formula, case, functional, remark, result
dimer-reconstructed Si(100)-(2×1) surface with each dimer atom capped by one H, "etch step (*Si)2(*SiH)SiH + H2O(g) → (*Si)2(*SiH)Si(OH) + H2(g) (H2O replacing H), periodic surface cell, 1.18 nm² in area", transition-state theory on HSE06-D3(BJ)//r²SCAN+rVV10, r2SCAN+rVV10 missed its lab check on barriers, "log10 of the rate per empty site in s⁻¹ for gas-phase reactant at 1 Torr crossing the barrier at 25 °C -20.6; log10 of the rate per empty site in s⁻¹ for gas-phase reactant at 1 Torr crossing the barrier at 250 °C -10.5; log10 of the rate per empty site in s⁻¹ for gas-phase reactant at 1 Torr crossing the barrier at 600 °C -5.1; log10 k_ads→TS (s⁻¹) at 25 °C, adsorbed state as reactant -14.5; log10 k_ads→TS (s⁻¹) at 250 °C, adsorbed state as reactant -3.3"
α-cristobalite SiO2(101) with a single-silanol density of 4.9 nm⁻², "reaction O-H* + GeCl4 → O-GeCl3* + HCl (first ligand exchange), simulation box cross-sectional area: 1.63 nm2", transition-state theory on RPBE//r²SCAN+rVV10, r2SCAN+rVV10 missed its lab check on barriers; a higher saddle may lie on the way, "log10 reaction rate (s⁻¹ per free site, from the gas, 1 Torr, 100 °C) -18.1; log10 reaction rate (s⁻¹ per free site, from the gas, 1 Torr, 200 °C) -14.1; log10 reaction rate (s⁻¹ per free site, from the gas, 1 Torr, 300 °C) -11.5; log10 reaction rate (s⁻¹ per free site, from the gas, 1 Torr, 400 °C) -9.7"
Ge(001)-2x1:H, "reaction Si3H8(g) + H* → SiH3* + Si2H6(g) (exchange with a surface group; the molecule's Si atom gives one of its own H atoms to the leaving group, and takes the surface's) at a surface Ge atom, slab model with a 2.56 nm² lateral cell", transition-state theory on ωB97M-V//r²SCAN+rVV10 with a CCSD(T) cluster correction, not checked against measurements; a higher saddle may lie on the way, "base-10 logarithm of the per-site rate (s⁻¹, per free site) of barrier crossing from the gas at 1 Torr and 300 °C -11.9; base-10 logarithm of the per-site rate (s⁻¹, per free site) of barrier crossing from the gas at 1 Torr and 400 °C -9.9; base-10 logarithm of the per-site rate (s⁻¹, per free site) of barrier crossing from the gas at 1 Torr and 500 °C -8.5; log10 k_ads→TS (k in s⁻¹) at 300 °C -4.8; log10 k_ads→TS (k in s⁻¹) at 400 °C -2.2; log10 k_ads→TS (k in s⁻¹) at 500 °C -0.2"
"Si0.5Ge0.5(100)-(2×1), with one Cl on each dimer atom", "etch step (*Si)2GeCl2 + HCl(g) → (*Si)GeCl3 + *SiH (HCl breaking the Ge-Si back bond; once the site has reacted with 1 Cl2), at a site where one Ge atom starts bonded to Cl at 2.14, Cl at 2.24, Si at 2.37, Si at 2.46 Å, 1.22 nm² cell", transition-state theory on RPBE//r²SCAN+rVV10, r2SCAN+rVV10 missed its lab check on barriers; includes the strain of a crowded layer; one random arrangement of the alloy, log10 of the rate per empty site in s⁻¹ for gas-phase reactant at 1 Torr crossing the barrier at 25 °C -23.7; log10 of the rate per empty site in s⁻¹ for gas-phase reactant at 1 Torr crossing the barrier at 250 °C -12.1; log10 of the rate per empty site in s⁻¹ for gas-phase reactant at 1 Torr crossing the barrier at 600 °C -5.7